With HSE06@PBE, we obtain for Hf3SSe5 [R3] a computed energy gap of 1.4 eV.
Calculations on zinc-blende ZnS with PBEsol yield a computed energy gap of 2.1 eV. In experiments on it, the band gap is 3.7 eV (zincblende, 300 K).
Calculations on trigonal Bi2Ag3SbSe6 [#164] (+2.4% shear strain between [1-100] and [0001]) with PBE yield a computed energy gap of 0.0 eV.
Calculations on monoclinic Al2GaInS6 [#6] with PBE0@PBE yield a computed energy gap of 3.3 eV.